- tetragonal In2TeSe (I41/amd): r²SCAN+rVV10 density of states at the Fermi level 0.45 per eV per atom
- monoclinic Au2Na2P2S6 (C2): r²SCAN shifted to the HSE06 gap photon energy at which the direct absorption coefficient reaches 1 μm⁻¹ 2.81 eV, calculated absorption edge offset above E_g 0.10 eV, photon energy at which the direct absorption coefficient reaches 10 μm⁻¹ 3.22 eV, direct absorption coefficient at 589 nm 0.00 per μm, theoretical maximum power conversion efficiency of a 0.5 μm thick solar cell from direct absorption 6.6 %
- NiSeO2 (P1): r²SCAN+U average Bader volume per Ni atom 10.9 Å3, average Bader volume per Se atom 19.5 Å3, average Bader volume per O atom 13.7 Å3
- tetragonal NbRu2Si (P4/mmm): r2SCAN average Ru Bader charge -0.89 e, average Nb Bader charge 1.07 e, average Si Bader charge 0.71 e